DFT results

Y3LiNiCuAl3 (#174); PBEsol (remark: without LO-TO splitting); highest-frequency Γ mode without LO–TO splitting 393 cm⁻¹
La3NOS2 (#12), +0.75% [100]/[010] shear strain; PBEsol (remark: without LO-TO splitting); highest-frequency Γ mode without LO–TO splitting 530 cm⁻¹